DFT results

## Ga3O3(BO3) (P63/m)
r²SCAN results
calculated lowest direct bandgap: 4.12 eV

## Bi(HF2)3 (Pm-3)
an optimally tuned hybrid with spin-orbit coupling results
calculated band gap: 7.5 eV